formula; space group; functional; surface energy [J/m2]
VTcSi4 (100) surface; P21/m; r2SCAN meta-GGA; 2.2
Cs9K3B24O40Br4 (02-21) surface; R3m; r2SCAN meta-GGA; 0.4